Computed values

Crystal, Space group, Case, Method, Remark, Result
gas-phase reaction MoO2Br2 + Si(NH2)(OSiH3)3 → MoO2(NH2)Br + SiBr(OSiH3)3, -, second reactant: a molecular model of an amino group on oxide; surface modeled: silicon oxynitride, transition-state theory with Eckart tunneling on PBE0-D3(BJ)//ωB97X-D3(BJ), "not checked against measurements; another of the model's groups binds in the highest saddle, which may lie too low", log10 of the bimolecular rate constant in cm³/(molecule·s) at 100 °C (high-pressure limit) -22.3; log10 of the bimolecular rate constant in cm³/(molecule·s) at 200 °C (high-pressure limit) -21.5; log10 of the bimolecular rate constant in cm³/(molecule·s) at 300 °C (high-pressure limit) -20.9; log10 of the bimolecular rate constant in cm³/(molecule·s) at 400 °C (high-pressure limit) -20.5
indium nitride, #186, "inversion domain boundary of the type IDB* on (10-10), free-hole density of 10×10²⁰ /cm³", LDA on r2SCAN geometries, not checked against measurements, fault energy per unit area 227 mJ/m²